First-principles data

With PBEsol on HSE06 geometries, we obtain for interstitial H (charge -1; 7.7 Å into the Si0.75Ge0.25 from the interface; nearest its centre are H at 0.0 Å, Si at 1.7 Å and Si at 2.4 Å) in a stack of commensurate Si on Si0.75Ge0.25(001) (remark: atoms' shifts narrowly missed their lab check; one small model of the interface) an initial-state shift in the 2p binding energy of one silicon atom caused by the defect centered 1.7 Å away of -0.43 eV, a defect-induced Si 2p core-level binding energy shift (initial-state approximation, mean of 2 atoms at 2.4 Å from the defect centre) of -0.27 eV, an initial-state shift in the 2p binding energy of one silicon atom caused by the defect centered 2.5 Å away of -0.27 eV, a defect-induced Si 2p core-level binding energy shift (initial-state approximation, mean of 3 atoms at 2.7 Å from the defect centre) of -0.37 eV, a defect-induced Si 2p core-level binding energy shift (initial-state approximation, mean of 2 atoms at 2.9 Å from the defect centre) of -0.23 eV and an initial-state shift in the 2p binding energy of one germanium atom caused by the defect centered 2.9 Å away of -0.21 eV.

With PBEsol on HSE06 geometries, we obtain for an O vacancy (charge 0; 3.1 Å into the amorphous SiO2 from the interface; nearest its centre are Si at 1.4 Å, Si at 1.4 Å and O at 2.2 Å) in a stack of a-Hf0.5Zr0.5O2/a-SiO2 stack (remark: atoms' shifts narrowly missed their lab check; one small model of the interface) an initial-state contribution to the defect-induced Si 2p binding-energy shift ΔEB of an individual atom 1.4 Å from the defect center (algebraically lower of 2 distinct shifts at that distance) of -0.10 eV, a defect-induced initial-state Si 2p binding-energy shift for one atom 1.4 Å from the defect center (higher-valued of 2 site types at that distance) of 0.04 eV, an initial-state shift in the 1s binding energy of one oxygen atom caused by the defect centered 2.2 Å away of 0.20 eV, an initial-state shift in the 1s binding energy of one oxygen atom caused by the defect centered 2.5 Å away of 0.01 eV, an initial-state O 1s core-level shift (CLS) in binding energy due to the defect for a single atom at 2.6 Å from its centre (3rd highest in value of 3 inequivalent sites there) of -0.04 eV and a change in O 1s binding energy on introducing the defect (initial-state model, single-atom value, 2nd highest among 3 kinds of site 2.6 Å from the defect centre) of 0.07 eV.

Calculations on a Si dangling bond (backed by two Si and one O) with Sb in place of the Si (charge 0; 0.1 Å into the Si from the interface; nearest its centre are Sb at 0.0 Å, O at 2.0 Å and Si at 2.6 Å) in a stack of Si(001)–HfO2 interface with PBEsol on HSE06 geometries (remark: atoms' shifts narrowly missed their lab check; one small model of the interface) yield an initial-state shift in the 2p binding energy of one silicon atom caused by the defect centered 4.2 Å away of 0.00 eV.

Calculations on an O vacancy (charge 0; 2.5 Å into the amorphous SiO2 from the interface at the C face (000-1) of 4H-SiC; nearest its centre are Si at 1.3 Å, Si at 1.4 Å and O at 2.3 Å) in a stack of SiO2/4H-SiC stack with (0001) and (000-1) interfaces with PBEsol on HSE06 geometries (remark: atoms' shifts narrowly missed their lab check; one small model of the interface) yield an initial-state shift in the 2p binding energy of one silicon atom caused by the defect centered 1.3 Å away of 0.00 eV, an initial-state shift in the 2p binding energy of one silicon atom caused by the defect centered 1.4 Å away of 0.12 eV, an initial-state shift in the 1s binding energy of one oxygen atom caused by the defect centered 2.3 Å away of 0.08 eV, an initial-state shift in the 1s binding energy of one oxygen atom caused by the defect centered 2.4 Å away of 0.14 eV, an initial-state O 1s core-level shift (CLS) in binding energy due to the defect for a single atom at 2.6 Å from its centre (3rd highest in value of 3 inequivalent sites there) of -0.07 eV and a change in O 1s binding energy on introducing the defect (initial-state model, single-atom value, 2nd highest among 3 kinds of site 2.6 Å from the defect centre) of 0.02 eV.

With PBEsol on HSE06 geometries, we obtain for an O vacancy (charge 0; 2.3 Å into the amorphous SiO2 from the SiO2/Hf0.5Zr0.5O2 interface nearest the channel's lower face; nearest its centre are Si at 1.3 Å, Si at 1.6 Å and O at 2.3 Å) in a stack of Hf0.5Zr0.5O2/SiO2 on Si(001) (remark: atoms' shifts narrowly missed their lab check; one small model of the interface; includes a wider rearrangement of the stack) an initial-state shift in the 2p binding energy of one silicon atom caused by the defect centered 3.8 Å away of -0.10 eV, an initial-state shift in the 2p binding energy of one silicon atom caused by the defect centered 4.0 Å away of 0.15 eV, an initial-state shift in the 3d binding energy of one zirconium atom caused by the defect centered 4.0 Å away of -0.02 eV and an initial-state shift in the 4f binding energy of one hafnium atom caused by the defect centered 4.1 Å away of -0.20 eV.

Calculations on a Si dangling bond (backed by one Ge, one O and one Si) with added Br (charge 0; 0.2 Å into the Si0.75Ge0.25 from the Si0.75Ge0.25/SiO2 interface at the channel's upper face; nearest its centre are Si at 1.1 Å, Br at 1.1 Å and O at 2.4 Å) in a stack of HfO2/SiO2 on strained Si0.75Ge0.25(001) lattice-matched in plane to Si with PBEsol on HSE06 geometries (remark: atoms' shifts narrowly missed their lab check; one small model of the interface; the alloy is an ordered stand-in) yield an initial-state shift in the 2p binding energy of one silicon atom caused by the defect centered 1.1 Å away of 0.70 eV, an initial-state shift in the 1s binding energy of one oxygen atom caused by the defect centered 2.4 Å away of 0.21 eV, an initial-state shift in the 2p binding energy of one germanium atom caused by the defect centered 2.7 Å away of 0.02 eV, an initial-state shift in the 2p binding energy of one silicon atom caused by the defect centered 2.8 Å away of 0.06 eV, an initial-state shift in the 1s binding energy of one oxygen atom caused by the defect centered 3.0 Å away of -0.04 eV and an initial-state shift in the 1s binding energy of one oxygen atom caused by the defect centered 3.2 Å away of -0.07 eV.

With PBEsol on HSE06 geometries, we obtain for a regular Si-Si bond with added F (charge -1; 1.0 Å into the Si from the interface; nearest its centre are F at 0.4 Å, Si at 2.1 Å and O at 2.5 Å) in a stack of Si4O5N2 on Si(001) (remark: atoms' shifts narrowly missed their lab check; one small model of the interface; atoms move off their sites; a bond of the stack has broken) an initial-state shift in the 2p binding energy of one silicon atom caused by the defect centered 2.1 Å away of -0.97 eV, an initial-state shift in the 1s binding energy of one oxygen atom caused by the defect centered 2.5 Å away of -0.58 eV, an initial-state shift in the 2p binding energy of one silicon atom caused by the defect centered 2.5 Å away of -0.45 eV, an initial-state shift in the 1s binding energy of one oxygen atom caused by the defect centered 2.7 Å away of -1.12 eV, an initial-state shift in the 2p binding energy of one silicon atom caused by the defect centered 2.9 Å away of -0.27 eV and an initial-state shift in the 2p binding energy of one silicon atom caused by the defect centered 3.0 Å away of -0.32 eV.

Calculations on a Si vacancy (charge -1; spin moment 1 μB; 0.7 Å into the Si0.5Ge0.5 from the interface; nearest its centre are Si at 2.0 Å, Si at 2.0 Å and Ge at 2.0 Å) in a stack of Si0.5Ge0.5 biaxially strained to match the underlying Si(001) substrate with PBEsol on HSE06 geometries (remark: atoms' shifts narrowly missed their lab check; one small model of the interface) yield a defect-induced Si 2p core-level binding energy shift (initial-state approximation, mean of 2 atoms at 2.0 Å from the defect centre) of 0.28 eV, an initial-state shift in the 2p binding energy of one germanium atom caused by the defect centered 2.0 Å away of -0.51 eV, an initial-state shift in the 2p binding energy of one germanium atom caused by the defect centered 2.1 Å away of -0.52 eV, a defect-induced Ge 2p core-level binding energy shift (initial-state approximation, mean of 2 atoms at 3.5 Å from the defect centre) of -0.09 eV, an initial-state shift in the 2p binding energy of one silicon atom caused by the defect centered 3.7 Å away of -0.15 eV and an initial-state shift in the 2p binding energy of one germanium atom caused by the defect centered 3.7 Å away of -0.26 eV.

Calculations on an O vacancy with added H and F (charge +2; 0.9 Å into the amorphous InGaZnO4 from the interface; nearest its centre are F at 1.1 Å, Si at 1.7 Å and O at 1.9 Å) in a stack of a-SiO2/a-InGaZnO4 stack (model 2) with PBEsol on HSE06 geometries (remark: atoms' shifts narrowly missed their lab check; one small model of the interface) yield an initial-state shift in the 2p binding energy of one silicon atom caused by the defect centered 3.5 Å away of 0.73 eV, an initial-state shift in the 1s binding energy of one oxygen atom caused by the defect centered 3.6 Å away of 0.66 eV, an initial-state shift in the 2p binding energy of one zinc atom caused by the defect centered 3.8 Å away of 0.84 eV, an initial-state shift in the 2p binding energy of one zinc atom caused by the defect centered 4.3 Å away of 0.78 eV, an initial-state shift in the 1s binding energy of one oxygen atom caused by the defect centered 4.3 Å away of 0.62 eV and an initial-state shift in the 3d binding energy of one indium atom caused by the defect centered 4.4 Å away of 0.76 eV.

Calculations on an N vacancy with added H (charge 0; 0.3 Å into the amorphous Si3N4 from the interface; nearest its centre are H at 0.0 Å, Si at 1.5 Å and Si at 2.4 Å) in a stack of Si(001)–Si3N4 interface with PBEsol on HSE06 geometries (remark: atoms' shifts narrowly missed their lab check; one small model of the interface; atoms move off their sites) yield an initial-state shift in the 2p binding energy of one silicon atom caused by the defect centered 2.6 Å away of 0.08 eV, an initial-state contribution to the defect-induced N 1s binding-energy shift ΔEB of an individual atom 2.7 Å from the defect center (algebraically lower of 2 distinct shifts at that distance) of 0.03 eV, a defect-induced initial-state N 1s binding-energy shift for one atom 2.7 Å from the defect center (higher-valued of 2 site types at that distance) of 0.16 eV, an initial-state shift in the 2p binding energy of one silicon atom caused by the defect centered 2.7 Å away of 0.17 eV, an initial-state shift in the 2p binding energy of one silicon atom caused by the defect centered 2.9 Å away of 0.13 eV and an initial-state shift in the 2p binding energy of one silicon atom caused by the defect centered 3.2 Å away of -0.28 eV.

Calculations on a Si dangling bond (backed by three Si) (charge 0; spin moment 1 μB; 0.7 Å into the Si from the Si/SiO2 interface at the channel's lower face; nearest its centre are Si at 0.0 Å, Si at 2.3 Å and Si at 2.3 Å) in a stack of ZrO2/SiO2 bilayer on (001) silicon with PBEsol on HSE06 geometries (remark: atoms' shifts narrowly missed their lab check; one small model of the interface) yield an initial-state shift in the 2p binding energy of one silicon atom caused by the defect centered 0.0 Å away of 0.26 eV, a defect-induced Si 2p core-level binding energy shift (initial-state approximation, mean of 2 atoms at 2.3 Å from the defect centre) of 0.08 eV, an initial-state shift in the 2p binding energy of one silicon atom caused by the defect centered 2.4 Å away of -0.03 eV, a defect-induced Si 2p core-level binding energy shift (initial-state approximation, mean of 2 atoms at 3.4 Å from the defect centre) of 0.04 eV, an initial-state shift in the 1s binding energy of one oxygen atom caused by the defect centered 3.5 Å away of -0.03 eV and a defect-induced O 1s core-level binding energy shift (initial-state approximation, mean of 2 atoms at 3.6 Å from the defect centre) of -0.04 eV.